First-principles data

Q: What does rev-vdW-DF2//r2SCAN+rVV10 give for the etch step (*F)(*O)3ZnF → the surface without it + ZnF2(g) (ZnF2 leaving; once the site has reacted with 2 HF) on clean w-ZnO(10-10) (simulation box with 1.34 nm² in-plane area) (remark: not checked against measurements; it's only for a move to another site)?
A: The reaction energy (to the adsorbed products, before desorption) is 1.61 eV.

Task: estimate the HSE06 on r2SCAN geometries result for an O atom (bonded to 2 Ga at 1.79 to 1.82 Å) in amorphous Ga2O3 (pristine, quenched model 6) (remark: such values missed their lab check; a learned potential made the glass; the sign means little, as η is near 1).
Answer: quadrupole coupling C_Q of ¹⁷O -4.85 MHz

Q: What does PBEsol on HSE06 geometries give for Tc at the Ti position in tetragonal SrTiO3 (charge +2, spin 1/2, about C1 symmetry, nucleus: O with 1 Tc at 1.97 Å, 1 Ti at 1.98 Å and 2 Sr at 2.71 to 2.75 Å, 1.97 Å from the atom with the most spin) (remark: some of the distortion may be the host's own)?
A: The isotropic ¹⁷O hyperfine coupling a is 0.29 MHz, the axial ¹⁷O hyperfine coupling b (A∥ = a + 2b) is -7.94 MHz, the quadrupole coupling eQVzz/h of ¹⁷O is -2.38 MHz and the net spin on the atom (in its Voronoi cell) is 0.058 electrons.

Q: What does HSE06 give for the complex formed by P at the Si position and S at the C position in 4H-SiC [P6_3mc, hexagonal] (ground-state configuration in each charge state) (remark: the pair may not be bound; not checked against measurements)?
A: The change in formation energy at a hydrostatic volume change of -1.5% (charge +2, Fermi level at the valence band top) is 192 meV, the change in formation energy at a hydrostatic volume change of +1.5% (charge +2, Fermi level at the valence band top) is -189 meV, the change in formation energy at -2% biaxial strain in the (001) plane (charge +2, Fermi level at the valence band top) is 662 meV, the change in formation energy at +2% biaxial strain in the (001) plane (charge +2, Fermi level at the valence band top) is -328 meV, the change in formation energy at -1% strain under uniaxial stress along [100] in the most favourable orientation (charge +2, Fermi level at the valence band top) is 203 meV and the change in formation energy at +1% strain under uniaxial stress along [100] in the most favourable orientation (charge +2, Fermi level at the valence band top) is -48 meV.

Task: estimate the r2SCAN result for La diffusion by exchange with a vacancy in TiN [Fm-3m, cubic] (on the Ti sublattice, in a pair with one Ti vacancy).
Answer: Bader charge of La (in the lowest state) 1.60 e, magnetic moment of La (in the lowest state) 0 μB, relaxation volume (in the lowest state) 14.2 Å³ and shortest La-N distance (in the lowest state) 2.27 Å

Q: What does LAK on r2SCAN geometries give for an O atom (bonded to 2 Ga and 2 Zn; to 1 Ga and 2 Zn without the defect; 2.76 Å from the defect) at interstitial H (charge -1; as a hydroxyl; nearest metals Ga at 2.4 Å, Ga at 2.6 Å, Zn at 2.7 Å, Ga at 2.8 Å and Ga at 2.8 Å) in amorphous ternary oxide containing gallium and zinc in a mole ratio of 1 to 1 (remark: such values missed their lab check; a learned potential made the glass; metals trap two of the electrons; the sign means little, as η is near 1)?
A: The quadrupole coupling C_Q of ¹⁷O is 2.91 MHz.

Task: estimate the harmonic transition-state theory on rev-vdW-DF2 result for the reaction Ru(cymene)(tmm)* → Ru(cyclo[C(CH(CH3)2)CHCHC(CH2)CHCH])(tmm)* + H* on Ru(0001) precovered with 1.9 tmm per nm² (1.59 nm² cell, cymene: p-cymene, tmm: trimethylenemethane) (remark: this method missed its lab check on clean surfaces' barriers; the barrier may be too high, as the path starts above the reactants' lowest state; any barrier to entering the layer is left out; may be too fast, as any rise to the separated fragments isn't counted).
Answer: log10 of the reaction probability per collision from the gas (300 °C, if the layer doesn't block it) -2.4

Q: What does PBEsol on HSE06 geometries give for the complex formed by Ge at the Al position and the N self-interstitial in wurtzite AlN (charge +1, spin 1/2, about Cs symmetry, nucleus: Al with 5 N at 1.91 to 2.22 Å, 3.22 Å from the atom with the most spin)?
A: The quadrupole coupling eQVzz/h of ²⁷Al is -4.69 MHz and the net spin on the atom (in its Voronoi cell) is -0.003 electrons.

Q: What does TASK on r2SCAN+rVV10 geometries give for a ferroelectric Pca2_1 HfO2(001) film sandwiched between Mo(110) electrodes under short-circuit conditions (8 cation planes thick, bcc Mo strained to fit the film, abrupt single-domain model, polarization counted from cubic fluorite, with 1/2 O removed for each outermost cation at its top interface, polarized away from the top interface) (remark: the same calculation in HSE06 missed its lab check)?
A: The electron barrier (interface that the polarization points away from) is 2.15 eV, the electron barrier (interface that the polarization points toward) is 3.00 eV, the hole barrier (interface that the polarization points away from) is 3.72 eV and the hole barrier (interface that the polarization points toward) is 2.87 eV.

Task: estimate the r2SCAN result for Cd migration by the vacancy mechanism in OsAl [Pm-3m] (on Al's site, paired with a vacancy of Al) (remark: not checked against measurements; an upper bound; activation energies built on it missed their lab check).
Answer: migration barrier (in all three dimensions) 4.14 eV and top of the highest hop in which the guest moves (above the lowest guest-vacancy pair) 4.08 eV

Task: estimate the r2SCAN ΔSCF on r2SCAN+rVV10 geometries result for an O atom (in C3NiO3; bonded to C) of the adsorbed product of the step Ni(CO)4 → Ni(CO)3* + CO* on pristine W(110) (coverage 0.88 × 10¹⁴ cm⁻²) (remark: not checked against measurements; the product may have lower forms).
Answer: initial-state part of the O 1s shift (relative to O bonded to C in gaseous Ni(CO)4, after adding the adsorbate-free surface's work function) -0.11 eV

Task: estimate the PBEsol on HSE06 geometries result for the complex formed by Mn at the Ga position and the F interstitial in hexagonal GaN (charge -1, spin 2, about Cs symmetry, nucleus: Ga with 4 N at 1.94 to 1.95 Å, 3.19 Å from the atom with the most spin, mean of 2 alike).
Answer: quadrupole coupling eQVzz/h of ⁶⁹Ga 2.08 MHz and net spin on the atom (in its Voronoi cell) 0.012 electrons

Q: What does PBEsol on HSE06 geometries give for Hg at the Mg position in B1 MgO (charge +1, spin 1/2, about D4h symmetry, nucleus: Mg with 6 O at 1.99 to 2.12 Å, 4.28 Å from the atom with the most spin, mean of 2 alike)?
A: The quadrupole coupling eQVzz/h of ²⁵Mg is -6.16 MHz and the net spin on the atom (in its Voronoi cell) is -0.001 electrons.

Q: What does r2SCAN give for an In atom (bonded to 5 O; 3.69 Å from the defect) at an O vacancy (charge +2; the missing O was bonded to 3 Zn; nearest metals Zn at 2.1 Å, Zn at 2.2 Å, Zn at 2.8 Å, Zn at 2.8 Å and Zn at 3.2 Å) in amorphous ternary oxide containing indium and zinc in a mole ratio of 1 to 2 (remark: such values missed their lab check, which had only other elements; a learned potential made the glass)?
A: The quadrupole coupling C_Q of ¹¹⁵In is 294 MHz and the field-gradient asymmetry η is 0.85.

Q: What does r2SCAN+rVV10 with HSE06 band edges give for Be at the Ge position in cristobalite-like GeSe2 [I-42d, tetragonal] (atoms exchanged with reservoirs of the pure elements) (remark: not checked against measurements)?
A: The formation energy with Fermi level in mid gap is 0.09 eV and the most stable charge with Fermi level in mid gap is -2 e.

Task: estimate the optB88-vdW//rev-vdW-DF2 result for MoCl5 adsorbed on Cl-precovered Mo(321) with 7.2 Cl atoms per nm² (slab area 1.11 × 10⁻¹⁴ cm² per cell) (remark: the same calculation in rev-vdW-DF2 missed its lab check on clean surfaces; the layer rearranges into a higher form than its reference, and a lower one may exist; an adsorbed state may be short-lived; it may split as it lands).
Answer: change in adsorption energy from the clean surface (positive if weaker) 4.33 eV

Q: What does TASK on r2SCAN geometries give for InAlP2 in space group P-4m2 doped to 1.4×10²¹ cm⁻³ with Ge on the P sublattice (6.25% of sites) (ordered alloy, neutral dopants in a periodic supercell, undoped r2SCAN lattice parameters, without SOC) (remark: not checked against measurements; its carriers are neither clearly free nor bound)?
A: The magnetic moment per dopant is 0.90 μB, the magnetic moment on Ge is 0.19 μB and the magnetic moment on Ge's neighbors is 0.10 μB.

Task: estimate the r2SCAN+rVV10 result for Mg/Ta co-substituted wurtzite AlN with cation-site fractions of 25% Mg and 12.5% Ta ((0001) epitaxial film, biaxial strain of -3%, alloy modelled by one Al30Mg12Ta6N48 SQS, spatially uniform P reversal passing through hexagonal BN-like layers).
Answer: volume per cation site (at the transition state) 19.65 Å³, c/a ratio (at the transition state) 1.492 and calculated band gap (at the transition state) 1.01 eV

Q: What does PBE0-D3(BJ)//ωB97X-D3(BJ) give for gaseous VH(OEt)3⁻ (triplet, anion of: triethoxohydridovanadium) (remark: the singlet is spin-contaminated, so the true gap is probably about twice this)?
A: The electronic energy of the singlet relative to the triplet is 0.50 eV.

Q: What does r2SCAN give for AlAs (F-43m) with Zn replacing 1.56% of the Al atoms (3.4×10²⁰ cm⁻³) (periodically doped with neutral impurities, r2SCAN cell parameters from before doping, excluding SOC) (remark: the same calculation in HSE06 missed its lab check)?
A: The optical effective mass of the holes is 0.580 m_e and the unscreened plasma energy is 0.901 eV.

Task: estimate the HSE06 result for P on the In site in ZB InP (charge +1, spin 1/2, about C3v symmetry, nucleus: P with 3 In at 2.56 to 2.57 Å and 1 P at 2.61 Å, with the most spin) (remark: its structure isn't quite that of the measured centre; the isotropic part lacks core polarization).
Answer: isotropic ³¹P hyperfine coupling a 767 MHz and axial ³¹P hyperfine coupling b (A∥ = a + 2b) 109 MHz

Task: estimate the HSE06 on r2SCAN geometries result for an O atom (bonded to 1 Ga and 2 Zn; 3.92 Å from the defect) at interstitial H (charge -1; as a hydroxyl; nearest metals Zn at 2.2 Å, Zn at 2.4 Å, Zn at 2.5 Å, Zn at 2.6 Å and Zn at 2.7 Å) in amorphous Ga-Zn oxide (Ga:Zn = 1:2) (remark: such values missed their lab check; a learned potential made the glass; metals trap two of the electrons, and in HSE06 such forms are almost never as stable as charge +1; includes a lasting rearrangement of the glass).
Answer: quadrupole coupling C_Q of ¹⁷O 3.79 MHz

Task: estimate the detailed balance with unit sticking on optB88-vdW//rev-vdW-DF2 result for adsorbed CH3CH(CH3)CH3 on θ-CuAl2(101) with mixed Al/Cu termination (remark: the same calculation in rev-vdW-DF2 missed its lab check on binding energies).
Answer: log10 of the desorption rate constant in s⁻¹ (200 °C) 11.0, log10 of the desorption rate constant in s⁻¹ (300 °C) 11.6 and log10 of the desorption rate constant in s⁻¹ (400 °C) 12.0

Q: What does HSE06 give for the complex formed by Ga at the Si position and Sn at the Si position in α-quartz SiO2 (charge 0, spin 1/2, about C1 symmetry, nucleus: Ga with 4 O at 1.75 to 1.98 Å, part of the defect, 1.98 Å from the atom with the most spin) (remark: the isotropic part lacks core polarization)?
A: The isotropic ⁶⁹Ga hyperfine coupling a is -47.9 MHz and the axial ⁶⁹Ga hyperfine coupling b (A∥ = a + 2b) is -1.35 MHz.

Q: What does r2SCAN give for an O vacancy with one H 3.1 Å away (charge 0; as H on metal; the missing O was bonded to 1 In, 1 Ga and 2 Zn; the metals nearest to the vacant site are Zn at 1.9 Å, In at 2.2 Å, In at 2.4 Å, Ga at 2.7 Å and Ga at 3.4 Å) in a-InGaZnO (In:Ga:Zn = 4:2:3) (remark: not checked against measurements; a learned potential made the glass; it may ionize in a larger cell; this form is never the stable one in HSE06)?
A: The standard deviation of the whole ESR pattern from In, Ga and H hyperfine splittings is 324.7 mT, the standard deviation of the whole ESR pattern from In, Ga and H hyperfine splittings (without the nucleus that adds most) is 33.2 mT and the participation ratio of the spin (as a share of a cell of about 170 atoms) is 0.061.

Task: estimate the r2SCAN+rVV10//rev-vdW-DF2 result for the reaction 1/2 [Cu(Me-amd)]2(g) + 3/2 N2O(g) → Cu(s) + CH3NC(CH3)NCO(g) + H2(g) + 3/2 N2(g) + 1/2 H2O(g) (Me-amd: N,N'-dimethylacetamidinate) (remark: this method missed its lab check, putting depositions too far uphill).
Answer: electronic reaction energy -2.92 eV, reaction free energy with each gas at 1 bar (200 °C) -4.69 eV, reaction free energy with each gas at 1 bar (300 °C) -5.00 eV and reaction free energy with each gas at 1 bar (400 °C) -5.31 eV

Task: estimate the PBEsol on r2SCAN geometries result for Al on Pd's site in Pd2Si [P-62m] (the lowest of the inequivalent sites, rich limits set by the pure elements or spontaneous vacancies, ignoring other compounds) (remark: not checked against measurements).
Answer: solution energy (Pd-rich, Al from bulk Al) 0.43 eV and solution energy (Si-rich, Al from bulk Al) -0.71 eV

Q: What does DD-r2SCAN give for a vacancy of O in ceria (CeO2) [Fm-3m] (net spin 0 μB at charge +2 and 1 μB at charge +1)?
A: The transition level above valence band (+2/+1) is 3.00 eV and the transition level below conduction band (+2/+1) is 0.60 eV.

Task: estimate the HSE06 result for an O vacancy near the interface of amorphous SiO2 on β-Ga2O3(-201) (3.8 Å into the β-Ga2O3 from interface 2, at a site bonded to 3 Ga) (remark: one site in one model).
Answer: net spin moment (charge state 0) 0.00 μB and shortest distance across the vacancy, Ga-Ga (charge state 0) 2.50 Å

Task: estimate the PBEsol on r2SCAN geometries result for Ga diffusion by exchange with a vacancy in V2AlC [P6_3/mmc, hexagonal] (on the Al sublattice, in a pair with one Al vacancy) (remark: not checked against measurements; activation energies built on it missed their lab check).
Answer: migration barrier (within the (001) plane) 0.79 eV and top of the highest hop in which the guest moves (above the lowest guest-vacancy pair) 0.64 eV

Q: What does rev-vdW-DF2 give for CO adsorbed on the Al(CH3)-precovered (4.3 nm⁻²), Al/Ni-terminated NiAl(110) surface (slab area 0.94 × 10⁻¹⁴ cm² per cell) (remark: this method missed its lab check on clean surfaces)?
A: The adsorption energy (negative if bound) is -1.34 eV and the change in adsorption energy from the clean surface (positive if weaker) is -0.06 eV.

Task: estimate the HSE06-D3(BJ)//r2SCAN+rVV10 with a ωB97M-V cluster correction result for the etch step (*Ge)(*Si)(*SiH)Ge(OH) + H2O(g) → (*Si)(*SiH)Ge(OH)2 + *GeH (H2O breaking the Ge-Ge back bond) on Si0.5Ge0.5(100)-(2×1), with one H on each dimer atom (at the Ge that starts bonded to O at 1.81, Si at 2.40, Si at 2.47 and Ge at 2.45 Å, whose 2.45 Å bond breaks, 1.22 nm² cell) (remark: r2SCAN+rVV10 missed its lab check on barriers; one random arrangement of the alloy).
Answer: activation barrier (from the adsorbed state) 1.95 eV, transition-state energy (relative to the separated reactants) 1.47 eV and reverse barrier 0.91 eV